alpha-copper molybdate | r2SCAN+U | theoretical minimum vertical gap between the valence and conduction bands: 2.39 eV